Ge-I, S on a lattice site complexed with In on a lattice site, charge-state-specific ground-state geometry / HSE06 (remark: a charge isn't stable at this strain) / defect level E(0/-1) − Ev, hydrostatic strain with ΔV/V₀ = +1.5% 0.753 eV / charge transition level ε(0/-1) relative to the VBM at +2% biaxial strain in the (001) plane, most favorable defect orientation 0.543 eV / Fermi level above EV at which the stable charge state changes between 0 and -1, for the lowest-energy defect orientation at -1% strain under uniaxial stress along [110] 0.655 eV / Fermi level above EV at which the stable charge state changes between 0 and -1, for the lowest-energy defect orientation at +1% strain under uniaxial stress along [110] 0.673 eV